The Sr$_{Y}$ defect in YAl$_{3}$N$_{4}$ [Cm] (an ordered alloy) was studied in DD-RSH-CAM, where its distance between Sr and its nearest neighbor N in the -1 charge state equals 2.26 Å and its magnitude of the Sr displacement from its lattice site for defect charge -1 equals 0.03 Å.